Calculated properties

Within r2SCAN meta-GGA, wurtzite-structure AlN containing 4.17 at.% calcium and 4.17 at.% titanium relative to total cations (no applied stress, one quasirandom Al44Ca2Ti2N48 supercell, single-domain homogeneous reversal by way of the h-BN-type structure) (remark: the same calculation in r2SCAN+rVV10 missed its lab check; real films switch at far lower fields) is found to have an intrinsic Ec from the steepest slope of the path (forward) of 28.6 MV/cm and an Ec (intrinsic, max. path slope, backward) of 28.6 MV/cm.
Within r2SCAN meta-GGA, polar orthorhombic (Pca21) ZrO2 with Ta on 3.12% of the cation sites and N on 1.56% of the anion sites (all stresses relaxed to zero, one SQS model Zr31TaO63N, homogeneous (not domain-wall) switching with polar and spacer layers swapped) (remark: the same calculation in r2SCAN+rVV10 missed its lab check; another path to the same state is lower; real films switch at far lower fields) is found to have an intrinsic Ec from the steepest slope of the path (forward) of 12.5 MV/cm and an Ec (intrinsic, max. path slope, backward) of 11.7 MV/cm.
Within DFT-LDA, wurtzite GaN with Mg on 8.33% of the cation sites and Hf on 8.33% of the cation sites (stress-free, one quasi-random Ga40Mg4Hf4N48 cell, uniform polarization reversal through the layered hexagonal structure) (remark: the same calculation in r2SCAN+rVV10 missed its lab check; real films switch at far lower fields) is found to have an intrinsic Ec from the steepest slope of the path (forward) of 31.1 MV/cm and an Ec (intrinsic, max. path slope, backward) of 29.3 MV/cm.
Pca2₁ Hf0.5Zr0.5O2 ((111) epitaxial film, biaxial strain of -1%, alloy modelled by one Hf16Zr16O64 SQS, spatially uniform switching via a tetragonal structure) was studied in r2SCAN+rVV10 (remark: this method missed its lab check; real films switch at far lower fields), where its intrinsic Ec from the steepest slope of the path (forward) equals 14.1 MV/cm and its Ec (intrinsic, max. path slope, backward) equals 14.7 MV/cm.
wurtzite Al0.75Sc0.25N containing 2.08 at.% gadolinium relative to total cations (no applied stress, one quasirandom Al35Sc12GdN48 supercell, single-domain homogeneous reversal by way of the h-BN-type structure) was studied in GGA-PBEsol (remark: the same calculation in r2SCAN+rVV10 missed its lab check; real films switch at far lower fields), where its intrinsic Ec from the steepest slope of the path (forward) equals 14.0 MV/cm and its Ec (intrinsic, max. path slope, backward) equals 13.3 MV/cm.
Within r2SCAN+rVV10, wurtzite AlN with Ga on 66.7% of the cation sites (stress-free, one quasi-random Ga32Al16N48 cell, uniform polarization reversal through the layered hexagonal structure) (remark: this method missed its lab check; real films switch at far lower fields) is found to have an intrinsic Ec from the steepest slope of the path (forward) of 43.3 MV/cm and an Ec (intrinsic, max. path slope, backward) of 43.2 MV/cm.
Within r2SCAN+rVV10, vacancy-compensated Be-doped Pca2₁ HfO2, Be on 6.25% of cation sites and vacancies on 3.12% of O sites (all stresses relaxed to zero, one SQS model Hf30Be2O62, homogeneous (not domain-wall) switching with polar and spacer layers swapped) (remark: this method missed its lab check; another path to the same state is lower; real films switch at far lower fields) is found to have an intrinsic Ec from the steepest slope of the path (forward) of 19.2 MV/cm and an Ec (intrinsic, max. path slope, backward) of 14.8 MV/cm.
polar orthorhombic ZrO2 with Si substituting for 3.12% of the cations (zero stress, single Zr31SiO64 SQS, homogeneous polarization switching via the tetragonal phase) was studied in GGA-PBEsol (remark: the same calculation in r2SCAN+rVV10 missed its lab check; real films switch at far lower fields), where its intrinsic Ec from the steepest slope of the path (forward) equals 7.3 MV/cm and its Ec (intrinsic, max. path slope, backward) equals 7.2 MV/cm.
vacancy-compensated Sc-doped Pca2₁ Hf0.5Zr0.5O2, Sc on 6.25% of cation sites and vacancies on 1.56% of O sites ((001) epitaxial film, biaxial strain of 0%, alloy modelled by one Hf15Zr15Sc2O63 SQS, spatially uniform switching via a tetragonal structure) was studied in r2SCAN+rVV10 (remark: this method missed its lab check; real films switch at far lower fields), where its intrinsic Ec from the steepest slope of the path (forward) equals 11.7 MV/cm and its Ec (intrinsic, max. path slope, backward) equals 10.8 MV/cm.
Within r2SCAN meta-GGA, wurtzite ZnO containing 33.3 at.% cadmium relative to total cations (no applied stress, one quasirandom Zn32Cd16O48 supercell, single-domain homogeneous reversal by way of the h-BN-type structure) (remark: the same calculation in r2SCAN+rVV10 missed its lab check; real films switch at far lower fields) is found to have an intrinsic Ec from the steepest slope of the path (forward) of 15.0 MV/cm and an Ec (intrinsic, max. path slope, backward) of 15.3 MV/cm.
wurtzite GaN with In on 4.17% of the cation sites (stress-free, one quasi-random Ga46In2N48 cell, uniform polarization reversal through the layered hexagonal structure) was studied in DFT-LDA (remark: the same calculation in r2SCAN+rVV10 missed its lab check; real films switch at far lower fields), where its intrinsic Ec from the steepest slope of the path (forward) equals 40.7 MV/cm and its Ec (intrinsic, max. path slope, backward) equals 40.7 MV/cm.
Within r2SCAN meta-GGA, polar orthorhombic (Pca21) ZrO2 with Sc on 12.5% of the cation sites and Ta on 12.5% of the cation sites (zero pressure, single Zr24Sc4Ta4O64 SQS realization, uniform (no nucleation or domain walls) switching via Pbcm with through-plane O displacement past the cations) (remark: the same calculation in r2SCAN+rVV10 missed its lab check; real films switch at far lower fields) is found to have an intrinsic Ec from the steepest slope of the path (forward) of 16.2 MV/cm and an Ec (intrinsic, max. path slope, backward) of 15.3 MV/cm.
polar orthorhombic (Pca21) ZrO2 with Sn on 3.12% of the cation sites (stress-free, one quasi-random Zr31SnO64 cell, uniform polarization reversal through the tetragonal structure) was studied in GGA-PBEsol (remark: the same calculation in r2SCAN+rVV10 missed its lab check; real films switch at far lower fields), where its intrinsic Ec from the steepest slope of the path (forward) equals 10.4 MV/cm and its Ec (intrinsic, max. path slope, backward) equals 10.5 MV/cm.
vacancy-compensated Sm-doped Pca2₁ ZrO2, Sm on 6.25% of cation sites and vacancies on 1.56% of O sites (all stresses relaxed to zero, one SQS model Zr30Sm2O63, homogeneous (not domain-wall) switching with polar and spacer layers swapped) was studied in DFT-LDA (remark: the same calculation in r2SCAN+rVV10 missed its lab check; real films switch at far lower fields), where its intrinsic Ec from the steepest slope of the path (forward) equals 7.7 MV/cm and its Ec (intrinsic, max. path slope, backward) equals 6.0 MV/cm.
Within r2SCAN+rVV10, wurtzite-structure AlN containing 16.7 at.% magnesium and 8.33 at.% tantalum relative to total cations ((0001) epitaxial film, biaxial strain of +3%, alloy modelled by one Al36Mg8Ta4N48 SQS, spatially uniform P reversal passing through hexagonal BN-like layers) (remark: this method missed its lab check; real films switch at far lower fields) is found to have an intrinsic Ec from the steepest slope of the path (forward) of 14.9 MV/cm and an Ec (intrinsic, max. path slope, backward) of 13.4 MV/cm.
Within r2SCAN+rVV10, polar orthorhombic ZrO2 with Ti substituting for 6.25% of the cations (biaxially strained (-3%) (001) film, single Zr30Ti2O64 SQS, coherent polarization reversal by exchange of the polar and nonpolar spacer layers) (remark: this method missed its lab check; real films switch at far lower fields) is found to have an intrinsic Ec from the steepest slope of the path (forward) of 12.7 MV/cm and an Ec (intrinsic, max. path slope, backward) of 12.7 MV/cm.